Simulation summary

- GeSi11 in Cm, No. 8, (001) in-plane biaxial strain of -2.4%: LDA volume 19.1 Å³ per atom
- Ge2InSbTe5 in P-3m1, P-3m1 order with 33% unlike pairs: LDA volume 28.3 Å³ per atom
- KCuIn in F-43m: SevenNet-0 (machine-learned potential) volume 29.7 Å³ per atom
- Sn3As4 in P63/m: LDA volume 30.5 Å³ per atom